{"compound": "bare Ru(0001)", "system": "reaction MoO2Cl2 → MoO2Cl* + Cl* at a full inhibitor layer of (dimethylamino)trimethylsilane (bound by SiMe3(NMe2) → SiC5H14N* + ½ H2; 1.9 per nm²), 1.57 nm² cell", "method": "r2SCAN+rVV10", "remark": "the inhibitors move aside, over an unknown barrier", "interatomic distance between the reacting molybdenum and chlorine atoms at the transition state [angstrom]": 2.79, "interatomic distance between the reacting molybdenum and ruthenium atoms at the transition state [angstrom]": 2.56, "interatomic distance between the reacting chlorine and ruthenium atoms at the transition state [angstrom]": 2.56}